DFT results

## the gas-phase reaction CHCCHO → CHCCO + H
PBE0-D3(BJ) results
reaction enthalpy at 298 K: 342.4 kJ/mol
reaction entropy at 298 K and 1 bar: 114 J/(mol K)